[DFT-r2SCAN] Mo₉O₂₆ [P2/c]: bulk modulus B = 98 GPa
[r²SCAN+U] ErCrF₆ [Fm3̄m]: bulk modulus B = 102 GPa